Computed values

cubic PbHfO₃ was studied in HLE16 (remark: doubtful), where its hole effective mass (harmonic mean over directions) equals 2.000 m_0. As measured, CuBiS2 (Pnma) has a band gap of 1.65 eV (approximate value). tetragonal CuBiS₂ (space group I4̄2d, tetragonal) was studied in HSE03, where its calculated electronic band gap equals 0.95 eV.